Computed values

According to ωB97X-D3(BJ), the gas-phase abstraction Mo(N(CH3)2)4 + OH → Mo(CH3NCH2)(N(CH3)2)3 + H2O (remark: spin-contaminated) has a doublet TS entropy relative to isolated reactants (T = 298 K, p = 1 bar) of -155.3 J/(mol K) and a vibrational zero-point component of Δ‡H on the doublet PES referenced to the separated reactants of 4.2 kJ mol⁻¹. According to HSE06-D3(BJ)//r2SCAN+rVV10, the reaction La(NH3)* + 3 F* → La vacancy + LaF3(NH3)(g) at a top La atom (originally bonded to 9 F) on (0001) surface of LaF$_{3}$ (cell area 1.33 nm²) (remark: not checked against measurements) has an energy to desorb the etch product of 5.83 eV. According to r2SCAN ΔSCF on r2SCAN+rVV10 geometries, a C atom (in C3H7Cl2Si; bonded to 2 H and 2 C) of reacted Si(nPr)Cl3 (split into C3H7Cl2Si (on Hf and O) and Cl (on Hf)) on hydroxylated m-HfO$_{2}$($\bar{1}$11) with terminal and bridging OH coverages of 2.3 and 2.3 nm⁻² (adsorption density 0.76 nm⁻²) (remark: not checked against measurements; other products may be lower) has a core-level C 1s binding-energy shift (relative to C bonded to 2 H and 2 C in gaseous Si(nPr)Cl3) of -1.49 eV, an initial-state part of the C 1s shift (relative to C bonded to 2 H and 2 C in gaseous Si(nPr)Cl3) of -0.52 eV and a final-state (screening) part of the C 1s shift (relative to C bonded to 2 H and 2 C in gaseous Si(nPr)Cl3) of -0.97 eV. According to RPBE//rev-vdW-DF2, the transfer of one hydrogen atom from a ligand of adsorbed Ru(acac)3 onto the Ru(0001) surface to leave adsorbed Ru(CH$_{3}$C(O)CHC(CH$_{2}$)O)(acac)2 (acac: acetylacetonate) has an apparent activation energy relative to the gas-phase reactant of 1.29 eV. According to r2SCAN+rVV10, the 8-formula-unit cell of α-PbO$_{2}$-phase TiO$_{2}$ containing 1 Pb and 2 Ta in place of Ti atoms (lowest-energy configuration found, zero stress, space group P1) (remark: not checked against measurements; the α-PbO2-type cell is partly reconstructed; the α-PbO2-type cell's phonons weren't tested) has an average Ta–ligand bond length of 2.007 Å, a Ta effective coordination number of 6, an average Ti–ligand bond length of 1.932 Å, a Ti effective coordination number of 5.2, an average Pb–ligand bond length of 2.446 Å and a Pb effective coordination number of 6.7. At the LAK on r2SCAN geometries level, a Zn atom (bonded to 4 O at 1.90 to 1.99 Å) in InGaZnO$_{4}$ (amorphous, low density, 4.75 g/cm³) (sample 5, generated by quenching, no defect introduced) (remark: such values missed their lab check; a learned potential made the glass; the sign means little, as η is near 1) shows an electric quadrupole interaction constant C_Q(⁶⁷Zn) of 18.4 MHz. According to HSE06, C on Si's site next to a vacancy of Si in diamond cubic Si [Fd-3m] (charge +1, spin 1/2, about C3v symmetry, nucleus: Si with 4 Si at 2.35 to 2.36 Å, 4.06 Å from the atom with the most spin, mean of 3 alike) (remark: sensitive to the k-mesh; the isotropic part lacks core polarization) has a ²⁹Si principal hyperfine coupling constant (smallest in magnitude) of 3.58 MHz, a middle principal silicon-29 HFC value by magnitude of 4.69 MHz and a largest-magnitude principal value of the ²⁹Si hyperfine tensor of 5.13 MHz. According to HSE06, arsenic at the silicon position next to hydrogen at an interstitial site (As$_\text{Si}$–H$_\text{i}$) in alpha-quartz silicon(IV) oxide [P3$_{2}$21] (total magnetic moment 1 μB for q = -1 and 0 μB for q = -2, metastable configuration at q = -2) (remark: it has rearranged away from the named sites; one charge is never the lowest (negative U); the pair isn't bound at some charges) has a ΔQ (-1/-2) of 7.12 amu^½ Å and a maximum atomic displacement between charge states -1 and -2 of 0.62 Å. According to r2SCAN, an O atom (bonded to 4 Zn; 3.61 Å from the defect) at interstitial H (charge -1; as a hydroxyl; nearest metals Zn at 2.2 Å, Zn at 2.3 Å, Zn at 2.4 Å, Zn at 2.6 Å and In at 2.8 Å) in a-In-Zn-O (cation ratio In:Zn = 1:3) (remark: not checked against measurements; a learned potential made the glass; it may ionize in a larger cell; metals trap two of the electrons, and in HSE06 such forms are almost never as stable as charge +1; without the cell's charged background, about 0.2 eV higher per unit of positive charge; with the core hole its sign may differ) has an O 1s binding energy shift in the initial-state approximation, relative to the O mean in the pristine film of 0.06 eV and an O 1s binding energy shift in the initial-state approximation, relative to the same atom without the defect of 0.06 eV. According to CCSD(T)//PBE0-D3(BJ), the gas-phase reaction InMe2(dmp) → InMe2 + dmp (dmp: 3-dimethylaminopropyl) (remark: not checked against measurements) has a bond dissociation energy at 298 K (as an enthalpy) of 327.6 kJ mol⁻¹. According to r2SCAN+rVV10, a Cl atom (in Cl2MoO2; bonded to Mo, and to Al of the surface) of reacted MoO2Cl2 (split into ClMo (on Al), 2 × O (on Al) and Cl (on Al)) on bare Al(111) surface (adsorption density 0.91 nm⁻²) (remark: other products may be lower) has a r(Cl-Mo) of 2.94 Å, a Cl–Al(surf) bond length of 2.18 Å and a z − z(top heavy atom of the adsorbate-free surface) of 3.4 Å. At the harmonic transition-state theory on rev-vdW-DF2 level, CF$_{3}$CO* → CF$_{3}$* + CO* on Rh(111) precovered with 6.0 O atoms/nm² (A = 1.01 nm²) (remark: this method missed its lab check on clean surfaces' barriers; the layer rearranges into a higher form than its reference, and a lower one may exist) shows a log10(k$_{f}$/s⁻¹) at 200 °C of -2.9, a log10(k$_{f}$/s⁻¹) at 300 °C of 0.2, a log10(k$_{f}$/s⁻¹) at 400 °C of 2.3 and a lg(k$_{rev}$/s⁻¹) at 300 °C, site-normalised, unit coverages of -9.1. According to r2SCAN-D4/SMD//B3LYP-D4, the aqueous reaction NH3 + Zn(OH)(OZn(OH)(H2O)2)(H2O)2 → Zn(OH)(NH2)(H2O)2 + Zn(OH)2(H2O)2 (undissociated molecules at 1 mol/L in pure water, no explicit solvent) (remark: checked against only a few measurements) has a Gibbs free energy of reaction at 25 °C of 33.0 kJ mol⁻¹. At the ωB97M-V//ωB97X-D3(BJ) level, gaseous Co(NH2)(chd) (name: amido(1,3-cyclohexadiene)cobalt) (remark: not checked against measurements; a ground state's spin is unsure) shows a first adiabatic ionization energy of 6.44 eV and an adiabatic electron affinity E$_{ea}$ of 0.54 eV. At the HSE06 level, tin at the gallium position next to a gallium monovacancy (SnGa–VGa) in beta-gallium sesquioxide (global-minimum configuration found for each charge state) (remark: not checked against measurements) shows a relaxation volume in charge state 0 of 2.8 Å3. At the harmonic transition-state theory on rev-vdW-DF2 level, Al(C$_{2}$H$_{5}$)$_{3}$* + IrCl(CO)$_{3}$* → Al(C$_{2}$H$_{5}$)$_{3}$Cl* + Ir(CO)$_{3}$* on IrAl(110) (Al/Ir termination) (remark: this method missed its lab check on barriers; a bond is so stretched that an adsorbate may be little more than its pieces; the barrier may be far too high, as the path may not begin at the reactant's lowest pose; no saddle was found on the path) shows a log10(k$_{f}$/s⁻¹) at 200 °C, per site at unit coverages of 7.1, a log10(k$_{f}$/s⁻¹) at 300 °C, per site at unit coverages of 8.1, a log10(k$_{f}$/s⁻¹) at 400 °C, per site at unit coverages of 8.8 and a lg(k$_{rev}$/s⁻¹) at 300 °C, site-normalised, unit coverages of 5.8. According to r2SCAN, hydrogen trapped by the nitrogen vacancy in NbN (niobium(III) nitride) [P$\bar{6}$m2] (H adjacent to 6 Nb and 2 N) has a q$_{Bader}$(H) of -0.60 e and a volume of the H atom's Bader basin of 5.7 Å3. At the r2SCAN with spin–orbit coupling level, NaSn$_{5}$ intermetallic [P$\bar{4}$2$_{1}$m] (crystal structure from r2SCAN) shows a v$_{F}$ (Fermi-surface average) of 11.8 ×10⁵ m/s. According to r2SCAN with HSE06 band edges, zinc at the aluminum position (ZnAl) in wurtzite aluminium nitride [P6$_{3}$mc] (each chemical potential set to the energy per atom of the pure element) (remark: not checked against measurements) has a ΔH$_{f}$ (E$_{F}$ = E$_{VBM}$ + E$_{g}$/2) of 3.28 eV and an equilibrium charge state for a mid-gap Fermi level of -1 e. According to PBE0-D3(BJ), gaseous SiMe3(StBu) has a dipole moment μ of 1.63 D, a highest occupied molecular orbital (HOMO) energy of -6.49 eV, a calculated E$_{gap}$ (HOMO-LUMO) of 6.21 eV, a ZPE of 617.3 kJ mol⁻¹, a molar entropy under standard conditions of pressure, 298 K of 485 J/(mol K) and a strongest IR band position (harmonic) of 860 cm^-1. According to PBE0-D3(BJ)//ωB97X-D3(BJ), the gas-phase dissociative ionization e⁻ + Ti(SiH3)(OMe)3 → Ti(OMe)3 + SiH3⁺ + 2 e⁻ (remark: not checked against measurements) has an E$_{th}$ (thermochemical, 0 K) of 10.22 eV. At the DD-PBE0 on r2SCAN geometries level, an interstitial Zn atom in hydrogenated amorphous carbon (a-C:H) containing 36 at.% H (charge state 0, averaged over the lowest-energy site in each cell) (remark: not checked against measurements; the glass is a bond-switching model; the glass settled further in some cells) shows an E$_{sol}$ (ref. free Zn atom) of 0.74 eV. At the r2SCAN + T-matrix and Boltzmann transport level, platinum at the carbon position (PtC) in 3C-carborundum (q = +1, S = 1/2, no scattering by free electrons or holes) (remark: this method missed its lab check on dopants that give free carriers; the defect's scattering is probably a little low; leaves out scattering by the defect's spin or reorientation) shows a defect density required to reduce the lattice thermal conductivity by 10% at 300 K of 2.1e+18 cm^-3 and a defect density required to reduce the lattice thermal conductivity by 50% at 300 K of 3.4e+19 cm^-3. At the r2SCAN level, F at the Σ5 (310)[001] symmetric tilt grain boundary in bcc Mo (one solute atom per 0.78 nm²) (remark: only its sign was checked against measurements) shows a Rice-Wang change in work of separation per solute atom, solute at its most stable site on either fracture surface (negative if embrittling) of -3.34 eV and a solute-induced change in work of separation, with the solute at its most stable site on either fracture surface of -0.68 J m⁻².